Na4Li5B3O9 (space group C2/c, no. 15) by r²SCAN => rms vibrational amplitude of Na in the a direction at 298 K 0.134 Å, rms displacement u_rms of Na along [010] at T = 298 K 0.122 Å, u_rms of Na along c at 298 K 0.123 Å, rms vibrational amplitude of Li in the a direction at 298 K 0.107 Å, rms displacement u_rms of Li along [010] at T = 298 K 0.109 Å, u_rms of Li along c at 298 K 0.114 Å
HfCrCuS4 (space group Cm, no. 8) by r²SCAN => rms vibrational amplitude of Cu in the a direction at 298 K 0.083 Å, rms displacement u_rms of Cu along [010] at T = 298 K 0.139 Å, u_rms of Cu along c at 298 K 0.134 Å, rms vibrational amplitude of Cr in the a direction at 298 K 0.078 Å, rms displacement u_rms of Cr along [010] at T = 298 K 0.079 Å, u_rms of Cr along c at 298 K 0.081 Å